First-principles data

AlCu (P-6m2) by GGA-PBEsol => resistivity times mean free path, ρλ (in the basal plane) 12.99 10⁻¹⁶ Ω m², resistivity times mean free path, ρλ (along c) 12.25 10⁻¹⁶ Ω m²
Ta2B (P-3m1), on the lattice of Ta2C by r²SCAN => resistivity times mean free path, ρλ (in the basal plane) 7.849 10⁻¹⁶ Ω m², resistivity times mean free path, ρλ (along c) 12.21 10⁻¹⁶ Ω m²
B2 RuAl, -3% biaxial strain in the (001) plane, other dimensions held by GGA-PBEsol => resistivity times mean free path, ρλ (in the basal plane) 5.246 10⁻¹⁶ Ω m², resistivity times mean free path, ρλ (along c) 5.444 10⁻¹⁶ Ω m², energy relative to the unstrained cell 40.15 meV/atom, mean in-plane stress, positive in tension -17.55 GPa
TaW2 (P-3m1) by GGA-PBEsol => resistivity times mean free path, ρλ (in the basal plane) 8.576 10⁻¹⁶ Ω m², resistivity times mean free path, ρλ (along c) 8.523 10⁻¹⁶ Ω m²
Ta2MoN3 (P-6m2) by GGA-PBEsol => resistivity times mean free path, ρλ (in the basal plane) 10.78 10⁻¹⁶ Ω m², resistivity times mean free path, ρλ (along c) 16.29 10⁻¹⁶ Ω m², Poisson's ratio (Hill average) 0.262, longitudinal speed of sound in a polycrystal 6.929 km/s, transverse speed of sound in a polycrystal 3.935 km/s, elastic Debye temperature 596.6 K
Ta2Mo3 (R-3m) by GGA-PBEsol => resistivity times mean free path, ρλ (in the basal plane) 8.243 10⁻¹⁶ Ω m², resistivity times mean free path, ρλ (along c) 10.56 10⁻¹⁶ Ω m², Poisson's ratio (Hill average) 0.319, longitudinal speed of sound in a polycrystal 5.417 km/s, transverse speed of sound in a polycrystal 2.793 km/s, elastic Debye temperature 368.3 K
SrMgSi (P-6m2), on the lattice of SrAlSi by r²SCAN => resistivity times mean free path, ρλ (in the basal plane) 40.26 10⁻¹⁶ Ω m², resistivity times mean free path, ρλ (along c) 70.60 10⁻¹⁶ Ω m²
hcp Mg (P63/mmc), +1.5% biaxial strain in the (0001) plane by r²SCAN => resistivity times mean free path, ρλ (in the basal plane) 10.80 10⁻¹⁶ Ω m², resistivity times mean free path, ρλ (along c) 10.28 10⁻¹⁶ Ω m², mean in-plane stress, positive in tension 1.240 GPa
MoCu (P4/mmm) by GGA-PBEsol => resistivity times mean free path, ρλ (in the basal plane) 4.744 10⁻¹⁶ Ω m², resistivity times mean free path, ρλ (along c) 12.15 10⁻¹⁶ Ω m²
Au, -1% biaxial strain in the (001) plane by r²SCAN => resistivity times mean free path, ρλ (in the basal plane) 8.533 10⁻¹⁶ Ω m², resistivity times mean free path, ρλ (along c) 8.403 10⁻¹⁶ Ω m², mean in-plane stress, positive in tension -0.502 GPa
VAl2 (P6/mmm) by GGA-PBEsol => resistivity times mean free path, ρλ (in the basal plane) 12.07 10⁻¹⁶ Ω m², resistivity times mean free path, ρλ (along c) 9.831 10⁻¹⁶ Ω m²
MoP (P-6m2), +1.6% uniaxial strain along [0001] by GGA-PBEsol => resistivity times mean free path, ρλ (in the basal plane) 12.57 10⁻¹⁶ Ω m², resistivity times mean free path, ρλ (along c) 8.936 10⁻¹⁶ Ω m², energy relative to the unstrained cell 4.550 meV/atom, uniaxial stress, positive in tension 6.333 GPa
CdPd (P-6m2) by GGA-PBE => resistivity times mean free path, ρλ (in the basal plane) 9.902 10⁻¹⁶ Ω m², resistivity times mean free path, ρλ (along c) 11.52 10⁻¹⁶ Ω m²
rock-salt HfN, +2% uniaxial strain along [001] by optB86b-vdW => resistivity times mean free path, ρλ (in the basal plane) 6.504 10⁻¹⁶ Ω m², resistivity times mean free path, ρλ (along c) 6.906 10⁻¹⁶ Ω m², energy relative to the unstrained cell 7.608 meV/atom, uniaxial stress, positive in tension 10.58 GPa
AuAg2Cd (P-3m1), on the lattice of AuAg2In by GGA-PBEsol => resistivity times mean free path, ρλ (in the basal plane) 10.69 10⁻¹⁶ Ω m², resistivity times mean free path, ρλ (along c) 10.64 10⁻¹⁶ Ω m²
ZrTiC (R3m) by r²SCAN => resistivity times mean free path, ρλ (in the basal plane) 12.05 10⁻¹⁶ Ω m², resistivity times mean free path, ρλ (along c) 21.05 10⁻¹⁶ Ω m²
PdAuGaSb (P3m1) by GGA-PBEsol => resistivity times mean free path, ρλ (in the basal plane) 11.73 10⁻¹⁶ Ω m², resistivity times mean free path, ρλ (along c) 14.02 10⁻¹⁶ Ω m²
AgCu2Sn (P-6m2) by r²SCAN => resistivity times mean free path, ρλ (in the basal plane) 8.026 10⁻¹⁶ Ω m², resistivity times mean free path, ρλ (along c) 7.837 10⁻¹⁶ Ω m²
VNbCB (R3m), on the lattice of VNbCN by GGA-PBEsol => resistivity times mean free path, ρλ (in the basal plane) 11.04 10⁻¹⁶ Ω m², resistivity times mean free path, ρλ (along c) 9.843 10⁻¹⁶ Ω m²
RhCu (P3m1) by r²SCAN => resistivity times mean free path, ρλ (in the basal plane) 6.675 10⁻¹⁶ Ω m², resistivity times mean free path, ρλ (along c) 9.208 10⁻¹⁶ Ω m²
Ag (Fm-3m), -1% biaxial strain in the (001) plane by PW91 => resistivity times mean free path, ρλ (in the basal plane) 8.354 10⁻¹⁶ Ω m², resistivity times mean free path, ρλ (along c) 8.301 10⁻¹⁶ Ω m²
AgCu2Al (P-6m2) by r²SCAN => resistivity times mean free path, ρλ (in the basal plane) 7.843 10⁻¹⁶ Ω m², resistivity times mean free path, ρλ (along c) 8.675 10⁻¹⁶ Ω m²
TiGa3 (P4/mmm) by r²SCAN => resistivity times mean free path, ρλ (in the basal plane) 9.675 10⁻¹⁶ Ω m², resistivity times mean free path, ρλ (along c) 10.80 10⁻¹⁶ Ω m²
SnAs (I4mm), on the lattice of SnP by GGA-PBE => resistivity times mean free path, ρλ (in the basal plane) 9.143 10⁻¹⁶ Ω m², resistivity times mean free path, ρλ (along c) 47.53 10⁻¹⁶ Ω m²